| crystal | space group | functional | ΔEf [eV per atom] |
|---|---|---|---|
| Li4SnTe4 | #62 | HSEsol | -0.8 |